Calculated properties

| formula | symmetry | system | functional | E(ε) − E(0) [meV atom⁻¹] | uniaxial normal stress (compression negative) [GPa] |
|---|---|---|---|---|---|
| Cr3VB2 | #42 | +1.6% [001] uniaxial strain, lateral dimensions fixed | PET-OMat-S (machine-learned potential) | 3.599 | 7.237 |